According to r²SCAN+DMFT at 600 K with U = 9 eV and a fixed double counting, FeGa (space group Pm-3m) (u: 9.0, double counting: fixed, bands: r2scan, kelvin: 600) has a magnetic ions' share of the states at the poorer edge of the gap by DMFT, taken as 0 if there is no gap or a wide band sets it of 0.00 %.
At the LAK level, CsRb₂Al₃Si₁₄ (space group R-3, No. 148) shows a computed least direct gap of 1.21 eV and a computed band gap with spin-orbit coupling of 1.05 eV.
At the r²SCAN+rVV10 level, CuNi4Se5 (space group I4/mmm) shows a density of 6.61 g/cm³, an energy above competing phases of 119 meV/atom, a cohesive energy of 3.95 eV/atom and a states at Fermi level of 0.54 per eV per atom.
At the r2SCAN meta-GGA level, Ti₂Co₃Si (space group P6₃/mmc, No. 194) (remark: the magnetic order is undecided) shows a largest atomic moment of 0.08 μB, a magnetisation of 0.02 T, a size of the spin polarisation at Fermi level of 8 % and a lead of parallel spins over the best other order of 0.0 meV per magnetic atom.
At the r²SCAN+U level, Ba₂ZrMoO₆ (space group P4/mmm, No. 123) shows an energy of formation of -3.16 eV per atom.
At the r²SCAN+rVV10 level, zinc-blende indium(III) arsenide(110) surface (space group F-43m, No. 216) shows a surface energy of 0.69 J/m². Experiment gives it a surface energy of 0.43 J/m² (single crystal, (110) face, indentation).
At the r2SCAN meta-GGA level, In₂Ta₂O₅ (space group Cmcm, No. 63) shows a volume of 16.9 Å³ per atom.
At the r²SCAN+rVV10 level, LiIn₄GeBi₃(211) surface (space group P-43m, No. 215) shows a surface energy of 0.61 J/m².
At the r2SCAN meta-GGA level, MnFeGa₂ (space group P4/mmm, No. 123) shows an energy of formation of -0.16 eV per atom.
According to r2SCAN meta-GGA, Cr₂Cu₅Ga₃ (space group P2₁/m, No. 11) has a volume of 13.0 Å³ per atom.
At the r2SCAN meta-GGA level, Zn2OS (space group I-42d) shows an energy of formation of -1.24 eV per atom.
According to r2SCAN meta-GGA, InTi₃N₅ (space group Cm, No. 8) has a net moment of 0.00 μB per atom.